Calculated properties

With r2SCAN ΔSCF on r2SCAN+rVV10 geometries, we obtain for a surface Ru atom (bonded to 6 Al and 4 Ru, and to C and O of the adsorbate; level with the adsorbate-free surface's top heavy atom) beside intact adsorbed hexafluoroacetylacetone (enol) on bare (110) face of RuAl (coverage 1.00 per nm²) (remark: its lab check passed, but had no case like this) a Ru 3d5/2 core-level shift with respect to the substrate line of 0.39 eV, a Ru 3d5/2 XPS shift due to initial-state effects, measured from the substrate's own peak of 0.38 eV and a screening component of the substrate-referenced ruthenium 3d5/2 binding-energy shift of 0.01 eV.